Computed values

Q: What does r2SCAN+rVV10 give for a top Sn atom (originally bonded to 5 O and 1 F) carrying 1 N2H4 on fluorinated rutile SnO2(110), with 9.3 F per nm² (1.29 nm² cell) (remark: a state may be metastable; sensitive to the slab's thickness)?
A: The Bader partial charge on the tin atom is 2.51 e, the net Bader charge of all ligands is 0.31 e, the displacement of the Sn atom away from the surface is -0.07 Å, the shortest bond distance from the Sn atom to the surface is 2.05 Å and the N_b(Sn–surface), remaining is 5.